Calculated properties

compound & symmetry & case & theory & result \\
\hline
Zn3SSeTe & Imm2 & (100) surface, 6.1 Å film & DFT-r2SCAN & computed lowest direct bandgap 1.965 eV \\
MgSiPAs & Cc & - & HISS & computed lowest direct bandgap 2.138 eV; hole effective mass (harmonic mean over directions) 0.321 m_0 \\
LaSO & Cmce & - & HSE06@PBE & computed lowest direct bandgap 3.145 eV \\
MgAs₂O₆(112̄0) & P3̄1m & 9.6-Å-thick slab & DFT-HSE06 & computed lowest direct bandgap 4.100 eV \\
ordered GaSe₀.₅S₀.₅ & Pmn2₁ & - & evGW0@PBEsol & computed lowest direct bandgap 2.494 eV \\
double perovskite Ca₂MgWO₆(010) & - & 11.1-Å-thick slab & DFT-r2SCAN & computed lowest direct bandgap 2.551 eV \\
ScInSe2 & R3m & (11-20) surface, 9.6 Å film & DFT-HSE06 & computed lowest direct bandgap 1.419 eV \\
AuGaSe2 & P42/m & - & DFT-HSE06 & computed lowest direct bandgap 3.797 eV \\